* Hf2Mn3Ir [R-3m]: r²SCAN mean absorption of a small sphere in water from 400 to 700 nm 12.3 μm² per μm³
* Fe2Al2SiTe2 [P21/m]: r2SCAN+DMFT at 600 K with no U on the anions and a fixed double counting daylight transmittance of a metal's 10 nm film by DMFT 56 %, paramagnet's gap in DMFT's optics 0.0 eV, weight of the conductivity under 0.5 eV by DMFT, as a share of the bands' 69 %, absorption coefficient at 5000 nm by DMFT 17.2 per μm, reflectance at 5000 nm by DMFT 70 %, solar absorptance of a flat surface by DMFT 66 %
* cesium indium vanadium oxide (Cs3InV2O8) [P-3m1, trigonal], (0001) surface plane: r²SCAN (remark: may be polar) surface energy 0.6 J/m2
* Ni2CuAl intermetallic [I4/mmm, tetragonal]: r²SCAN phonon-limited resistivity at 300 K 4 μΩ cm
* Zr2Ir intermetallic [I4/mcm, tetragonal]: r2SCAN, from the optical spectrum plasma energy of the free electrons 3.39 eV
* AlMgP3Si [Cc, monoclinic], temperature: 300: r²SCAN lattice thermal conductivity in its best direction at 300 K by the Boltzmann equation in r2SCAN 30.82 W/(m K), mean lattice thermal conductivity with one isotope of each element at 300 K by the Boltzmann equation in r2SCAN 29.50 W/(m K), share of the heat-carrying phonons' scattering that is by four-phonon collisions at 300 K by the Boltzmann equation in r2SCAN 6.5 %, free path beyond which half of the heat is carried at 300 K by the Boltzmann equation in r2SCAN 211.8 nm, lattice thermal conductivity along a at 300 K by the Boltzmann equation in r2SCAN 30.76 W/(m K), lattice thermal conductivity along b at 300 K by the Boltzmann equation in r2SCAN 28.01 W/(m K)
* Ag3GaAl5 intermetallic [P3m1, trigonal]: r²SCAN calculated band gap 0.0 eV
* Ge3Os4Si [R3, rhombohedral]: Meep, on r2SCAN with the gap of HSE06 wire-grid extinction ratio at 365 nm 47.5 dB, wire-grid transmittance at 365 nm 58 %